Formula & Symmetry & Case & Method & Calculated band gap [eV] \\
\hline
trigonal PbCdSnH2 & P3m1 & - & HSEsol & 0.00 \\
orthorhombic Hf2ZrTi2N5 & Imm2 & biaxially strained by +1.6% in the (100) plane & PBEsol & 0.00 \\